Computed values

formula; symmetry; system; theory; result
orthorhombic Ta3NbB; Cmcm; (150) slab; r2SCAN+rVV10; surface energy 3.44 J/m²
monoclinic Rb2Ti4O9; C2/m; -; r2SCANh; static dielectric constant 17.8
tetragonal In4PS3; I4/mmm; -; r2SCAN+rVV10; formation energy -0.51 eV per atom
tetragonal AgZn2InTe4; I-42m; -; Boltzmann equation in the hybrid HSE06; "share of the lattice thermal conductivity that is tunnelling between modes at 300 K by the Boltzmann equation in HSE06 1.90 %; ratio of the best direction's lattice thermal conductivity to the worst's at 300 K by the Boltzmann equation in HSE06 1.02; lattice thermal conductivity in its worst direction at 300 K by the Boltzmann equation in HSE06 4.23 W/(m K); mean width of the phonons, as a share of their frequency, at 300 K by the Boltzmann equation in HSE06 1.50 %; mean lattice thermal conductivity at 300 K by the Boltzmann equation in HSE06 4.28 W/(m K); mean lattice thermal conductivity in HSE06 at 300 K in grains of 20 nm 1.14 W/(m K)"
tetragonal WRh2Zn; P4/mmm; -; r2SCAN; bulk modulus 241 GPa
TlInS2-III; -; -; r2SCAN+rVV10; "density 6.71 g/cm³; energy above competing phases -32 meV/atom; cohesive energy 3.49 eV/atom"
GaCrO3; R-3; -; HSEsol; calculated band gap 5.04 eV
tetragonal ThPt2Ge2; P4/nmm; -; r2SCAN; "width of the hyperbolic range of photon energy 0.00 eV; chroma C* 4; lightness L* 74; redness a* 4; yellowness b* -2; least plasma energy over polarisations 3.03 eV"
Na2CrO4; Cmcm; (010) surface, no spin; r2SCAN; surface energy 0.33 J/m²
monoclinic Zr6Co2N; P21/c; (011) slab, spin polarisation off; r2SCAN; work function 3.89 eV
monoclinic Zn3Ta2O8; C2/c; -; r2SCAN; magnetic moment 0.00 μB per atom
hexagonal SrZnOSe; P63mc; (20-21) slab; r2SCAN+rVV10; surface energy 0.81 J/m²